{"formula": "Al,Nb-codoped polar orthorhombic HfO2 (Pca2₁) with 6.25% Al and 6.25% Nb on the cation sites", "case": "(001) film, -2% biaxial strain, Hf28Al2Nb2O64 SQS cell, homogeneous polarization switching via Pbcm with O crossing the cation planes", "xc": "DFT-r2SCAN", "remark": "the same calculation in r2SCAN+rVV10 missed its lab check; real films switch at far lower fields", "intrinsic coercive field for forward switching, from the steepest slope of the energy path [MV/cm]": 16.5, "ideal coercive field from the steepest point of the switching energy profile, backward [MV/cm]": 16.2}
{"formula": "hexagonal gallium nitride", "case": "zinc-zinc pair (Zn_Ga–Zn_Ga), charge -1, spin 1/2, about Cs symmetry, nucleus: Ga with 4 N at 1.92 to 1.95 Å, 1.92 Å from the atom with the most spin", "xc": "PBEsol on HSE06 geometries", "C_Q(⁶⁹Ga) [MHz]": -8.89, "integrated spin magnetization in the atom's Voronoi volume [electrons]": -0.001}
{"formula": "HfZrO4", "sg": "Pc", "case": "Ga on Hf's site next to Sc on Hf's site, polar orthorhombic phase, Hf and Zr in alternate (001) planes, charge -1, spin 1/2, about C1 symmetry, nucleus: O with 1 Hf at 2.03 Å, 1 Ga at 2.06 Å and 1 Zr at 2.15 Å, 2.52 Å from the atom with the most spin", "xc": "DD-PBE0 on HSE06 geometries", "remark": "this charge is never the stable one", "a_iso(¹⁷O) [MHz]": -17.2, "A_dip(¹⁷O) (A∥ = A_iso + 2A_dip) [MHz]": -17.1, "oxygen-17 quadrupole coupling constant (QCC) [MHz]": -2.06, "integrated spin magnetization in the atom's Voronoi volume [electrons]": 0.099}
{"formula": "non-crystalline In–Ga–Zn oxide with [In]:[Ga]:[Zn] = 5:1:3", "case": "O atom (neighbours Zn at 1.90 Å (which has 4 O), In at 2.07 Å (5 O), In at 2.11 Å (5 O); 2.89 Å from the defect) at an O vacancy (charge +2; the missing O was bonded to 3 In and 1 Zn; nearest metals Zn at 2.1 Å, In at 2.5 Å, In at 2.6 Å, In at 2.8 Å and Zn at 3.1 Å)", "xc": "DFT-r2SCAN", "remark": "not checked against measurements; a learned potential made the glass; includes a lasting rearrangement of the glass; without the cell's charged background, about 0.2 eV higher per unit of positive charge; with the core hole its sign may differ", "initial-state O 1s binding energy relative to the average for oxygen in the defect-free film [eV]": -0.70, "O 1s binding energy shift without final-state effects, relative to the same atom in the absence of the defect [eV]": -0.66}
{"formula": "monoclinic ZrO2", "sg": "P21/c", "case": "Ca on Zr's site next to a vacancy of O, charge -1, spin 1/2, on the O site with 3 Zr at a mean 2.09 Å, about C1 symmetry, nucleus: Zr with 6 O at 2.05 to 2.27 Å, 3.48 Å from the atom with the most spin", "xc": "DFT-HSE06", "integrated spin magnetization in the atom's Voronoi volume [electrons]": 0.245, "s-orbital spin population in the atom's PAW sphere [electrons]": 0.019, "l = 1 component of the spin population in the atom's PAW sphere [electrons]": 0.006, "integrated d spin density inside the atomic PAW sphere [electrons]": 0.102, "f-orbital spin population in the atom's PAW sphere [electrons]": 0.001}
{"formula": "Ni2Si", "sg": "Pnma", "case": "Zr migration by the vacancy mechanism, on Ni's site, paired with a vacancy of Ni, axes b < a < c, rich limits set by the pure elements or spontaneous vacancies, ignoring other compounds", "xc": "optB86b-vdW on r2SCAN geometries", "remark": "the same calculation in r2SCAN missed its lab check; an upper bound; diffusion in real samples may be far faster", "E_a for diffusion, equilibrium c_v, Ni-rich [eV]": 2.50, "E_a for diffusion, equilibrium c_v, Si-rich [eV]": 1.70}
{"formula": "vapor-phase conversion of Ga(CH3)3 to Ga(CH3N(CH3)NH)(CH3)2 by protonolysis with (CH3)2NNH2 (byproduct CH4)", "xc": "ωB97X-D3(BJ)", "r(Ga–N) for the bond formed in the first product [Å]": 1.83, "Mayer bond order between the newly bonded Ga and N atoms in the first product": 1.11, "Hirshfeld partial charge on the Ga atom of the first product [e]": 0.51, "new H–C bond length in the second product [Å]": 1.10, "Mayer bond index for the H-C bond formed in the second product": 1.00}
{"formula": "indium gallium oxide (amorphous, 2 In per 1 Ga)", "case": "O atom (bonded to 1 In and 2 Ga at 1.95 to 2.28 Å), quenched, defect-free, sample ID 3", "xc": "DFT-r2SCAN", "remark": "such values missed their lab check; a learned potential made the glass", "¹⁷O quadrupole coupling constant (C_Q) [MHz]": -4.66, "asymmetry η_Q of the quadrupole coupling tensor": 0.37}
{"formula": "divanadium nitride (V2N)", "sg": "P-31m, #162", "case": "tantalum substituting for vanadium (Ta_V)", "xc": "optB86b-vdW on r2SCAN geometries", "remark": "not checked against measurements", "solution energy of Ta relative to bulk Ta and bulk V [eV]": 0.46}
{"formula": "gallium zinc oxide (amorphous, 5 Ga per 1 Zn)", "case": "O atom (bonded to 3 Ga; 3.60 Å from the defect) at interstitial H (charge +1; as a hydroxyl; nearest metals Ga at 2.4 Å, Zn at 2.5 Å, Zn at 2.5 Å, Ga at 2.6 Å and Ga at 2.8 Å)", "xc": "DFT-r2SCAN", "remark": "not checked against measurements; a learned potential made the glass; without the cell's charged background, about 0.2 eV higher per unit of positive charge; with the core hole its sign may differ", "initial-state O 1s binding energy relative to the average for oxygen in the defect-free film [eV]": 0.09, "O 1s binding energy shift without final-state effects, relative to the same atom in the absence of the defect [eV]": 0.08}
{"formula": "indium zinc oxide (amorphous, 2 In per 1 Zn)", "case": "In atom (bonded to 5 O; to 6 O without the defect; 2.35 Å from the defect) at an O vacancy (charge +2; the missing O was bonded to 4 In; nearest metals In at 2.3 Å, In at 2.4 Å, In at 2.5 Å, In at 2.8 Å and Zn at 3.4 Å)", "xc": "DFT-r2SCAN", "remark": "such values missed their lab check, which had only other elements; a learned potential made the glass", "quadrupole coupling constant C_Q of ¹¹⁵In [MHz]": -204, "asymmetry η_Q of the quadrupole coupling tensor": 0.39}
{"formula": "wurtzite ZnO", "sg": "P63mc", "case": "Cu on Zn's site next to interstitial H, net spin 1 μB at charge +1 and 0 μB at charge 0", "xc": "DFT-HSE06", "remark": "such values missed their lab check", "emission linewidth at 0 K for hole capture by the 0 charge state [eV]": 0.43}
{"formula": "diamond-cubic Ge", "sg": "Fd-3m", "case": "vacancy of Ge next to interstitial H, at the measured lattice, charge 0, spin 1/2, about Cs symmetry, nucleus: Ge with 4 Ge at 2.44 to 2.49 Å, 5.89 Å from the atom with the most spin, mean of 2 alike", "xc": "DFT-HSE06", "remark": "probably depends on the cell's size; sensitive to the k-mesh; rough, as it's sensitive to the k-mesh; the isotropic part lacks core polarization", "a_iso(⁷³Ge) [MHz]": -9.18, "anisotropic ⁷³Ge hyperfine coupling constant b (A∥ = a + 2b) [MHz]": -2.13}
{"formula": "interstitial H near the interface of HfO2/SiO2 on Si0.75Ge0.25(001) strained to Si", "case": "1.4 Å into the amorphous SiO2 from interface 1, the upper (001) face of Si0.75Ge0.25 against SiO2, bonded to 2 Si at charge +1, bonded to 1 Si at charge -1", "xc": "DFT-HSE06", "remark": "one site in one model; its rebonding leaves an atom further out short of a bond; this method missed its lab check", "ε(0/-1) − E_VBM, Si0.75Ge0.25 [eV]": 0.65, "trap depth below the Si0.75Ge0.25 conduction band edge, 0/-1 transition [eV]": 0.26, "(0/-1) charge transition level above the VBM of amorphous SiO2 [eV]": 4.76, "E_CBM(a-SiO2) − ε(0/-1) [eV]": 2.71, "(0/-1) charge transition level above the VBM of amorphous HfO2 [eV]": 4.10, "E_CBM(a-HfO2) − ε(0/-1) [eV]": 1.45}
{"formula": "non-crystalline In–Ga–Zn oxide with [In]:[Ga]:[Zn] = 3:2:1", "case": "In atom (bonded to 6 O at 2.09 to 2.43 Å), quenched, defect-free, sample ID 3", "xc": "DFT-r2SCAN", "remark": "such values missed their lab check, which had only other elements; a learned potential made the glass; the sign means little, as η is near 1", "quadrupole coupling constant C_Q of ¹¹⁵In [MHz]": 255, "asymmetry η_Q of the quadrupole coupling tensor": 0.92}
{"formula": "Pt diffusion along the coincidence interface of Cu(111) with β-Si3N4(0001)", "case": "9:1 lattice match, 0° rotation, strains of -0.3% and -0.3% in Si3N4", "xc": "RPBE", "remark": "the same calculation in r2SCAN missed its lab check; an idealized interface", "solute segregation energy from the preferred site in bulk copper (negative for binding) [eV]": -0.15}
{"formula": "La atom inserted into amorphous Y2O3", "case": "charge state +3, E_F at midgap, averaged over the lowest-energy site of each cell", "xc": "DFT-r2SCAN", "remark": "not checked against measurements; a learned potential made the glass; the glass settled further in some cells", "solution energy referenced to bulk La [eV]": -5.34, "dissolution energy with respect to a free La atom [eV]": -9.27}
{"formula": "β-Si3N4(0001) with NH2 at 6.0 × 10¹⁴ cm⁻² and NH at 6.0 × 10¹⁴ cm⁻²", "case": "reaction Ta-N-H* + Ti(NMe2)4 → Ta-N-Ti(NMe2)3* + HNMe2 (next cycle's ligand exchange; following N-H* + TaCl5 → N-TaCl4* + HCl and then N-TaCl4* + NH3 → N-TaCl3(NH2)* + HCl and then N-TaCl3(NH2)* + NH3 → N-TaCl2(NH2)2* + HCl and then N-TaCl2(NH2)2* + NH3 → N-TaCl(NH2)3* + HCl and then N-TaCl(NH2)3* + NH3 → N-Ta(NH2)4* + HCl; the grafted Ta is bonded to one NH of the surface), 1.50 nm² surface cell", "xc": "HSE06-D3(BJ)//r2SCAN+rVV10 with a ωB97M-V cluster correction", "remark": "r2SCAN+rVV10 missed its lab check on barriers; a lower path may exist; other bonds change too", "activation barrier from the start of the path [eV]": 0.76, "transition-state energy relative to the separated reactants [eV]": -0.55, "reverse barrier height measured from the adsorbed product state [eV]": 0.68, "overall ΔE‡ including the desorption step (greatest rise from any state to any that follows it) [eV]": 0.86}
{"formula": "amorphous InGaZn4O7 with an amorphous Al2O3 overlayer", "case": "Zn atom (bonded to 3 O at 1.89 to 1.96 Å; 2.5 Å from the defect's centre; 3.1 Å into the amorphous InGaZn4O7 from the interface) at an O vacancy (charge +2; 2.2 Å into the amorphous InGaZn4O7 from the interface) in a stack", "xc": "HSE06 ΔSCF", "remark": "atoms' shifts narrowly missed their lab check; one small model of the interface", "Zn 2p core-level shift with respect to the mean binding energy in the interior of a-InGaZn4O7 without the defect [eV]": 1.89}
{"formula": "wurtzite aluminum nitride", "sg": "P6_3mc, #186", "case": "titanium substituting for aluminum (Ti_Al), charge -1, spin 1, about C3v symmetry, nucleus: Ti with 4 N at 2.07 to 2.22 Å, part of the defect and with the most spin", "xc": "DD-PBE0 on HSE06 geometries", "integrated spin magnetization in the atom's Voronoi volume [electrons]": 1.590}
{"formula": "the reaction N2O* → N2* + O* on Ru(0001) precovered with 1.9 (MeCp) per nm²", "case": "1.59 nm² cell", "xc": "RPBE//rev-vdW-DF2", "remark": "the clean surface's value is doubtful; the clean surface's cell may differ in width", "ΔΔE_TS (covered − clean, each vs. gas phase) [eV]": 0.03}
{"formula": "bare α-Al2O3(1-102)", "case": "surface Al atom (bonded to 5 O, and to O of the adsorbate; 0.3 Å below the adsorbate-free surface's top heavy atom; one of 2 alike) beside intact adsorbed acetylacetone (enol), coverage 0.82 per nm²", "xc": "r2SCAN on r2SCAN+rVV10 geometries", "remark": "at best metastable, as a reacted form is lower", "ground-state q_Bader(Al) [e]": 2.52, "final-state partial charge on Al from Bader analysis, including the charge of the core hole [e]": 2.98, "highest minus lowest initial-state Al 2p3/2 core-level shift (CLS) among like atoms [eV]": 0.10}
{"formula": "amorphous In-Zn oxide (In:Zn = 1:1)", "case": "Zn atom (bonded to 4 O; 3.54 Å from the defect) at an O vacancy holding one H (charge +1; as H on metal; the missing O was bonded to 1 In and 3 Zn; nearest metals Zn at 2.0 Å, In at 2.2 Å, Zn at 2.3 Å, In at 3.0 Å and Zn at 3.1 Å)", "xc": "HSE06 on r2SCAN geometries", "remark": "such values missed their lab check; a learned potential made the glass; includes a lasting rearrangement of the glass", "⁶⁷Zn quadrupolar coupling constant C_Q [MHz]": -32.0}
{"formula": "gallium zinc oxide (amorphous, 1 Ga per 1 Zn)", "case": "O atom (bonded to 2 Ga and 1 Zn; 3.69 Å from the defect) at interstitial H (charge +1; as a hydroxyl; nearest metals Ga at 2.4 Å, Ga at 2.4 Å, Zn at 2.5 Å, Zn at 2.6 Å and Zn at 2.9 Å)", "xc": "DFT-r2SCAN", "remark": "such values missed their lab check; a learned potential made the glass", "¹⁷O quadrupole coupling constant (C_Q) [MHz]": 6.15, "asymmetry η_Q of the quadrupole coupling tensor": 0.37}
{"formula": "CH2 adsorbed on Si-terminated PtSi(011) (axes b < a < c) carrying 15.8 preadsorbed Si per nm²", "case": "1.58 nm² surface supercell", "xc": "r2SCAN+rVV10//rev-vdW-DF2", "remark": "the same calculation in rev-vdW-DF2 missed its lab check on clean surfaces; the search may have missed a lower arrangement of the layer", "formation energy relative to CH4(g) and H2(g) [eV]": 0.28}
{"formula": "zinc blende GaN with Be on 12.5% of the cation sites and Ti on 12.5% of the cation sites", "case": "stress-free, one quasi-random Ga36Be6Ti6N48 cell", "xc": "r2SCAN+rVV10", "mean Bader charge on Ga atoms [e]": 1.64, "mean Bader charge on Ti atoms [e]": 2.03, "mean Bader charge on Be atoms [e]": 1.73, "mean Bader charge on N atoms [e]": -1.70}
{"formula": "HCl adsorbed on Si-terminated IrSi(011) (axes b < a < c) precovered with 8.9 Cl per nm²", "case": "1.57 nm² cell", "xc": "optB88-vdW//rev-vdW-DF2", "remark": "the same calculation in rev-vdW-DF2 missed its lab check on clean surfaces", "E_ads (negative if bound) [eV]": -0.23, "coverage-induced change in adsorption energy from the clean surface (positive if weaker) [eV]": 0.13}
{"formula": "Ge dangling bond backed by two Si and one Ge near the interface of SiO2 on relaxed Si0.75Ge0.25(001)", "case": "0.9 Å into the Si0.75Ge0.25 from interface 1, total charge 0, reaction: Ge• + HCl → Ge-Cl + H", "xc": "HISS", "remark": "one path at one site in one model; the released atom ends up bonded, not free; an end point may not be fully relaxed; the path dips below its start; the path dips below its end; the products have a lower arrangement; not checked against measurements", "reaction energy (negative = exothermic) [eV]": -0.28}
{"formula": "dissociation of adsorbed PtI into adsorbed Pt and I on Pt(111)", "xc": "r2SCAN+rVV10//rev-vdW-DF2", "remark": "this method puts whole depositions too far uphill", "energy change of the surface reaction, each species adsorbed on its own [eV]": 0.01}
{"formula": "rhodium silicide (RhSi)", "sg": "Pnma, #62", "case": "cadmium substituting for rhodium (Cd_Rh), chemical potentials bounded by the elemental phases or spontaneous vacancy formation, competing compounds not considered", "xc": "DFT-r2SCAN", "remark": "not checked against measurements", "solution energy of Cd under Rh-rich conditions, relative to bulk Cd [eV]": 2.85, "solution energy of Cd under Si-rich conditions, relative to bulk Cd [eV]": 1.16}
{"formula": "reaction Hf(CH3)Cp2* → Hf(CH3)(Cp)* + (Cp)* on Si-terminated HfSi(210) (axes b < c < a)", "xc": "harmonic transition-state theory on RPBE//rev-vdW-DF2", "decadic logarithm of the forward rate coefficient in s⁻¹ at 200 °C": 11.2, "decadic logarithm of the forward rate coefficient in s⁻¹ at 300 °C": 11.4, "decadic logarithm of the forward rate coefficient in s⁻¹ at 400 °C": 11.6, "lg(k_rev/s⁻¹) at 300 °C, site-normalised, unit coverages": 4.3}
{"formula": "Si adatom on the Si-terminated (112) surface of C11b WSi2", "case": "surface atoms displaced to the lowest-energy structure found in the as-cut cell", "xc": "r2SCAN + transition-state theory with r2SCAN vibrations", "remark": "this method missed its lab check on pure metals' adatoms; this form of the face wouldn't be stable in equilibrium", "log10 D_defect (cm²/s) at 300 °C, ∥ [11-1]": -9.5}